Computed values

[DFT-HSE06] Mg2Zn3Al2, (010) surface slab, roughly 10 angstroms thick, using the ordered phase's crystallographic axes, outermost magnesium atoms replaced by mercury: N(E) within ~0.2 eV of EF = 0.329 states/eV per atom
[DFT-HSE06] NaSc2NbN4 (space group Fmm2): unit-cell edge length a = 6.376 Å, unit-cell parameter b = 9.030 Å, lattice parameter c = 6.387 Å, crystallographic density Dx = 4.729 g/cm³, average nearest-neighbor distance ⟨dNN⟩ = 2.072 Å, average distance from Na to its 6 nearest neighbors = 2.337 Å
[PET-OMAD-S (machine-learned potential)] CaPd4In2 (space group P42/mnm) (remark: without LO-TO splitting): highest phonon wavenumber at q = 0 (without LO–TO splitting) = 215 cm⁻¹
[DFT-HSE06] MgZr2Ti(110) surface (space group P4/mmm), t_film = 4.3 Å: calculated VBM–CBM gap = 0.00 eV
[DFT-HSE06] MgBeSe2 (space group Cm), neutral Mg vacancy (site 2 of 2), 48-atom cell: average outward displacement of the defect's nearest neighbors = -0.102 Å, maximum displacement of a host atom from its unrelaxed position = 0.259 Å
[DFT-r2SCAN] Ni3Cu2Al (space group P-3m1), (0001) surface, 18.5 Å film: calculated VBM–CBM gap = 0.00 eV
[r2SCAN+D3(BJ)] Hf3TaSe8 (space group P2/m), 2D form, 1-layer slab: cleavage energy = 0.37 J m⁻²
[MACE-MPA-0 (machine-learned potential)] Ta2W4PS9Se2 (space group P1), short dopant–dopant distance (remark: doubtful: it includes the strain energy of another functional's geometry): E(pair) − E(isolated defects) = -0.093 eV
[DFT-r2SCAN] LuCu2O4 (space group I41/a), neutral copper-on-lutetium antisite, 28-atom simulation cell: average outward displacement of the defect's nearest neighbors = -0.023 Å, maximum displacement of a host atom from its unrelaxed position = 0.149 Å
[DFT (LDA)] 2H-niobium diselenide (space group P63/mmc): N(E) within ~0.4 eV of EF = 0.741 states/eV per atom
[HSE12] Zn2PAt (space group I-42d): calculated lowest direct band-gap energy E_dir = 2.383 eV
[HSE12] orthorhombic CuGeO3 (space group Pmma), sheet, 1 layer (remark: not the ground state): valence band maximum below the vacuum level = 8.51 eV
[DFT-r2SCAN] HfNbO4 (space group P-421m), neutral Nb vacancy, 24-atom cell (remark: doubtful: a missing or small moment may come from starting with too little spin, or none): N(E) within ~0.4 eV of EF = 0.367 states/eV per atom
[CHGNet 0.3.0+D3(BJ) (machine-learned potential)] Rh6Sn6SbS5 (space group P1), short dopant–dopant distance: E(pair) − E(isolated defects) = -0.047 eV
[DFT-r2SCAN] Cd6STe5 (space group P3m1), neutral vacancy on the cadmium sublattice (site 4 of 6), 36-atom simulation cell: average outward displacement of the defect's nearest neighbors = -0.250 Å, maximum displacement of a host atom from its unrelaxed position = 0.265 Å
[r2SCAN+SOC] Sc2RhGeSi (space group C2/m): N(E) within ~0.2 eV of EF = 0.500 states/eV per atom
[DFT-r2SCAN] PdFe2Cu2Ni2 (space group P-1): N(E) within ~0.4 eV of EF = 0.642 states/eV per atom, spin polarization near the Fermi level = -56.28 %, largest atomic spin magnetic moment = 3.162 μ_B, mixing enthalpy with respect to P-1 PdCu4Ni2 and P-1 PdFe4Ni2 = 6.732 meV per atom
[DFT-r2SCAN] Zr4FeGa (space group P4/mcc), neutral Zr vacancy, 24-atom cell: N(E) within ~0.4 eV of EF = 1.077 states/eV per atom
[DFT-r2SCAN] Y2Au2SiGe (space group Cm): V/N = 20.8 Å^3/atom
[DFT-HSE06] BaV2CoO8(11-20) surface (space group P-3), t_film = 7.7 Å: largest atomic spin magnetic moment = 1.954 μ_B
[MACE-MPA-0 (machine-learned potential)] Cu2HgGeS2Te2 (space group Fmm2), (110) surface, 5.8 Å film: E_surf = 0.17 J m⁻²
[DFT-r2SCAN] In6GaBi2(100) surface (space group C2/m), t_film = 9.2 Å: E_surf = 0.27 J m⁻²
[DFT-r2SCAN] Ti3WRu2(110) surface (space group P4/mmm), t_film = 4.3 Å: E_surf = 2.56 J m⁻²
[DFT-HSE06] Mo2RhNi (space group I4/mmm): N(E) within ~0.2 eV of EF = 0.561 states/eV per atom, mean magnitude of the group velocity on the Fermi surface = 5.317 10⁵ m/s
[DFT-r2SCAN] Ta5Ni4P4 (space group P-1), cobalt incorporated on the nickel sublattice, on 1 of 8 sublattice sites: substitution energy = 0.36 eV
[DFT-HSE06] ZrRuAl (space group P31m), cadmium incorporated on the aluminum sublattice, on 1 of 9 sublattice sites: N(E) within ~0.4 eV of EF = 0.559 states/eV per atom
[DFT (LDA)] YFeAl4(001) surface (space group Pmma), t_film = 20.0 Å: N(E) within ~0.2 eV of EF = 0.525 states/eV per atom
[DFT-PBEsol] Ca2Ag (space group P-62m): formation energy per atom = -0.22 eV per atom
[optB88-vdW] RhCu3Al6 (space group P3m1), indium incorporated on the aluminum sublattice (site 1 of 6), on 1 of 18 sublattice sites: N(E) within ~0.4 eV of EF = 0.197 states/eV per atom
[BEEF-vdW] Mg6Sn5Bi (space group C2/m), zinc incorporated on the tin sublattice (site 3 of 3), on 1 of 10 sublattice sites: N(E) within ~0.4 eV of EF = 0.401 states/eV per atom
[DFT-HSE06] TaCu2Zn3(110) surface (space group P4/mmm), t_film = 4.0 Å: vacuum work function = 4.27 eV
[HSEsol] ScPoBr (space group Pmmn), 2D form, 2 ML: electron affinity = 4.21 eV